First-principles data

With DFT (r2SCAN), we obtain for Mn<sub>5</sub>Ru<sub>3</sub> (Pmmm) an absorptive part of the interband relative permittivity at 0.5 eV of 85, an absorptive part of the interband relative permittivity at 0.75 eV of 60, an absorptive part of the interband relative permittivity at 1 eV of 45, an absorptive part of the interband relative permittivity at 1.25 eV of 34, an absorptive part of the interband relative permittivity at 1.5 eV of 27 and an absorptive part of the interband relative permittivity at 2 eV of 20.

Calculations on BaMo2O4(PO4)2 (P21/c) with DFT (r2SCAN) yield an electric field gradient (EFG) V<sub>zz</sub> at barium nuclei of -7.84 ×10²¹ V/m², a (V<sub>xx</sub> − V<sub>yy</sub>)/V<sub>zz</sub> at the Ba site of 0.83, a magnitude of C<sub>Q</sub>(Ba) of 44.8 MHz, a highest NQR transition frequency for Ba of 24.8 MHz, an electric field gradient (EFG) V<sub>zz</sub> at molybdenum nuclei of -9.86 ×10²¹ V/m² and a (V<sub>xx</sub> − V<sub>yy</sub>)/V<sub>zz</sub> at the Mo site of 0.78.

Calculations on Ti<sub>6</sub>GaAl (P-6m2) with DFT (r2SCAN) yield a real part of the dielectric function at 633 nm of 5.1 and an imaginary part of the dielectric function at 633 nm of 24.

With r2SCAN+rVV10, we obtain for C<sub>12</sub>H<sub>14</sub>Br<sub>2</sub>SiZr (C2/c) a hull distance of 107 meV per atom, an atomisation energy per atom of 4.87 eV/atom and a mass per unit volume of 2.11 g/cm3.

With r2SCAN shifted to the HSE06 gap, we obtain for ZnTe<sub>6</sub>O<sub>13</sub> (R-3) a n(E ⊥ c) at 589 nm of 2.30 and an index of refraction along c at a wavelength of 589 nm of 2.20.

Calculations on scheelite-type AgTcO4 (I41/a) with DFT (r2SCAN) yield an elastic constant C<sub>16</sub> of 0.9 GPa.

With DFT (r2SCAN), we obtain for In<sub>3</sub>Sn (P4/mmm) a d<sub>NN</sub>(In–In) of 3.30 Å and a nearest-neighbour bond length d(In–Sn) of 3.30 Å.

Calculations on Co<sub>4</sub>PtGa<sub>5</sub> (P4/mmm) with DFT (r2SCAN) yield an average atomic basin volume of cobalt from Bader analysis of 12.0 Å^3, an average atomic basin volume of platinum from Bader analysis of 18.2 Å^3 and an average atomic basin volume of gallium from Bader analysis of 11.4 Å^3.